Calculated properties

We ran DFT-r2SCAN on Ti3VC2Ga2 (P3m1) and found that its enthalpy of formation is -0.82 eV atom⁻¹.

When Sc2ZnSiO6 (R3) is calculated with r²SCAN+D3(BJ), the CBM effective mass is 2.13 m₀.

We ran DFT-r2SCAN on VTiSiC3 (P3m1) (under 1.5 GPa) and found that its a-axis lattice constant is 3.154 Å, its unit cell dimension c is 8.007 Å, its ρ is 3.922 g/cm3, its average nearest-neighbor distance is 1.920 Å, its shortest Ti–neighbor distance in the first coordination shell is 1.999 Å and its maximum distance from Ti to its first-shell neighbors is 2.105 Å.

When HfZrInN (P-3m1) is calculated with DFT-PBEsol, the DOS within ~0.2 eV of EF is 0.378 states/eV per atom, the VRH shear modulus G is 90.65 GPa, the modulus of elasticity (Hill average) is 226.6 GPa, the second-order elastic constant C11 is 268.4 GPa, the second-order elastic constant C12 is 77.06 GPa and the second-order elastic constant C13 is 105.3 GPa.

When YZrC2 (P4/mmm) (at the lattice parameters of YZrN2) is calculated with DFT (LDA), the DOS within ~0.2 eV of EF is 0.373 states/eV per atom and the average vF is 6.813 10⁵ m/s.

When AgInSnTe3Se (P1) is calculated with DFT-PBEsol, the B0 is 28 GPa.

When CdZnSSe (Pm) is calculated with DFT-r2SCAN, the a-axis lattice constant is 6.625 Å, the b-axis lattice constant is 4.049 Å, the unit cell dimension c is 7.134 Å, the ρ is 5.012 g/cm3, the average nearest-neighbor distance is 2.420 Å and the β (conventional cell) is 90.02 °.

When scheelite-type CaMoO4 (under uniaxial strain of +2% in the [001] direction) is calculated with DFT (LDA), the mean high-frequency relative permittivity is 3.994, the direction-averaged n(0) is 1.999 and the ne − no is 0.008. In the lab, unstrained CaMoO4 (powellite, I41/a) shows a size of the birefringence of 0.011 (at 589 nm). In the lab, unstrained CaMoO4 (powellite, tetragonal, I41/a) shows a refractive index of 1.974 (at 589 nm).

When VMoC (P31m) is calculated with HSE12, the calculated Eg is 0.00 eV. In the lab, VMoC (hexagonal) shows a band gap of 0 eV (a metal, no gap).

When RhNiAl2 (P4/mmm) is calculated with DFT-r2SCAN, the mean atomic volume is 12.5 Å^3/atom.

When PbGeTe4 (I422) (+1% (001) biaxial strain) is calculated with LDA+SOC, the calculated Eg is 0.00 eV.

We ran MACE-MPA-0 (machine-learned potential) on CrRh (P4/mmm) and found that its softest optical mode frequency at q = 0 (negative if unstable) is 151.1 cm-1.

We ran PET-MAD-S 1.6 (machine-learned potential) on CsHgInCl6 (P312) (remark: without LO-TO splitting) and found that its ω_max(Γ) is 273 cm-1.

When InAuI2 (C2/m) (under uniaxial strain of +1% in the [100] direction) is calculated with B1WC, the calculated Eg is 1.11 eV.

We ran HSEsol on TaPt2 (Immm) (under 12 GPa) and found that its calculated Eg is 0.00 eV.

When PtIr2CuAl4 (P4mm) is calculated with PET-OMat-S (machine-learned potential), the VRH shear modulus G is 66.41 GPa, the modulus of elasticity (Hill average) is 177.3 GPa, the second-order elastic constant C11 is 242.2 GPa, the second-order elastic constant C12 is 141.5 GPa, the second-order elastic constant C13 is 157.7 GPa and the second-order elastic constant C33 is 211.4 GPa.